First-principles data

compound & space group & case & method & remark & result & lab value \\
\hline
Mg1 Pb2 S2 Se1 & I4/mmm, no. 139 & - & DFT (PBEsol) & doubtful: two programs disagree under PBEsol & extinction coefficient at 589 nm 0.833 & - \\
Pb2MgSnSe4 & P2/m & +2.25% uniaxial strain along [010] & DFT (PBEsol) & - & energy relative to the unstrained cell 2.424 meV/atom; uniaxial stress, positive in tension 1.337 GPa & - \\
F2 Hg3 Te2 & I2$_1$3, no. 199 & - & vdW-DF-cx & - & volume 24.2 Å³/atom & - \\
Cu1 F4 Mg1 & P2$_1$/c, no. 14 & - & hybrid DFT (HSE06) & - & hole mass (harmonic mean over directions) 3.951 m_e; largest spin moment on one atom 0.846 μB & - \\
1T-TiS$_2$ & - & shear strain of +2.25% between the [11$\bar{2}$0] and [1$\bar{1}$00] directions & GFN1-xTB (tight binding) & without LO-TO splitting & highest zone-center phonon 312 cm-1 & - \\
As1 Bi2 P3 & Cm, no. 8 & - & r2SCAN+D3(BJ) & - & volume 25.8 Å³/atom & - \\
Ga2AlP2As & I-4m2 & -2.25% biaxial strain in the (001) plane & DFT (r2SCAN) & - & energy relative to the unstrained cell 10.07 meV/atom; mean in-plane stress, positive in tension -3.395 GPa & - \\
Se & R-3 & - & HSE06+D3(BJ) & - & calculated band gap 1.96 eV & band gap = 1.9 eV (rhombohedral (Se6 rings)) \\
Cd4Se2STe & Cmmm & - & SevenNet-l3i5 (machine-learned potential) & - & formation energy -0.42 eV/atom & - \\
Al1 N1 & R3m, no. 160 & at p = 5 GPa & hybrid DFT (HSE06) & - & calculated band gap 5.16 eV & Al1 N1 (phase not stated) at ambient pressure: band gap = 5.9 eV (298 K, listed as indirect) \\
Al2 Br4 Cl1 I1 & P1, no. 1 & - & PET-OMat-S+D3(BJ) (machine-learned potential) & - & shear modulus (Hill average) 9.89 GPa; Young's modulus (Hill average) 24.92 GPa; Poisson's ratio (Hill average) 0.260 & - \\
Hg2 Mg1 S6 Zn3 & P3m1, no. 156 & at p = 0.5 GPa & PET-MAD-S 1.6 (machine-learned potential) & - & lowest optical phonon at the zone centre (negative if imaginary) 20.56 cm⁻¹ & - \\
Al5 La1 Rh1 & P4/mmm, no. 123 & - & DFT (r2SCAN) & - & density of states within about 0.2 eV of the Fermi level 0.236 states/eV per atom & - \\
B2 CoGa & - & at p = 3 GPa & hybrid DFT (HSE06) & - & calculated band gap 0.00 eV & - \\
Hg2 Pb2 S5 Zn1 & I$\bar{4}$m2, no. 119 & - & hybrid DFT (HSE06) & - & calculated smallest direct gap 1.649 eV & - \\
BaCaO2 & P63/mmc & - & DFT (LDA) & - & volume 16.0 Å³/atom & - \\